distorted form of the adsorbate-free c-TaN(100) surface, surface Ta atom (bonded to 5 N, and to In of the adsorbate; 0.6 Å below the adsorbate-free surface's top heavy atom) beside reacted InMe3 (split into CH3In (on Ta) and 2 × CH3 (on Ta)), coverage 0.65 per nm² by PBEsol ΔSCF on r2SCAN+rVV10 geometries (remark: its lab check passed, but had no case like this; the thin slab distorts; the surface is metastable, as it has a lower form; the slab is probably too thin, so it may be 0.4 eV off; other products may be lower) -> XPS chemical shift of Ta 4f7/2 from the substrate component -0.28 eV